First-principles data

| formula | system | functional | result |
|---|---|---|---|
| gaseous CCl2 | name: dichloromethylene | ωB97X-D3(BJ) | Hirshfeld charge q(C) -0.07 e; Hirshfeld charge per Cl atom 0.03 e |
| gaseous CHFBrI | name: bromofluoroiodomethane | ωB97X-D3(BJ) | Hirshfeld charge q(C) 0.01 e; Hirshfeld charge q(H) 0.07 e; Hirshfeld charge q(F) -0.08 e; Hirshfeld charge q(Br) -0.02 e; Hirshfeld charge q(I) 0.02 e |
| gaseous CFClI⁻ | singlet, anion of: chlorofluoroiodomethyl radical | ωB97X-D3(BJ) | Hirshfeld charge q(C) -0.16 e; Hirshfeld charge q(F) -0.13 e; Hirshfeld charge q(Cl) -0.26 e; Hirshfeld charge q(I) -0.45 e |
| gaseous CO⁺ | doublet, cation of: carbon monoxide | ωB97X-D3(BJ) | Hirshfeld charge q(C) 0.80 e; Hirshfeld charge q(O) 0.20 e; Hirshfeld atomic spin population of carbon 0.99; Hirshfeld atomic spin population of oxygen 0.01 |
| gaseous CClBrI | name: bromochloroiodomethyl radical | ωB97X-D3(BJ) | Hirshfeld charge q(C) -0.10 e; Hirshfeld charge q(Cl) 0.01 e; Hirshfeld charge q(Br) 0.02 e; Hirshfeld charge q(I) 0.07 e; Hirshfeld atomic spin population of carbon 0.61; Hirshfeld atomic spin population of chlorine 0.15 |
| gaseous CFI | name: fluoroiodomethylene | ωB97X-D3(BJ) | Hirshfeld charge q(C) 0.01 e; Hirshfeld charge q(F) 0.00 e; Hirshfeld charge q(I) -0.01 e |
| gaseous CH2ClBr | name: bromochloromethane | ωB97X-D3(BJ) | Hirshfeld charge q(C) -0.05 e; Hirshfeld charge per H atom 0.07 e; Hirshfeld charge q(Cl) -0.05 e; Hirshfeld charge q(Br) -0.04 e |
| gaseous CHFCl | name: chlorofluoromethyl radical | ωB97X-D3(BJ) | Hirshfeld charge q(C) 0.02 e; Hirshfeld charge q(H) 0.07 e; Hirshfeld charge q(F) -0.07 e; Hirshfeld charge q(Cl) -0.01 e; Hirshfeld atomic spin population of carbon 0.68; Hirshfeld atomic spin population of hydrogen 0.05 |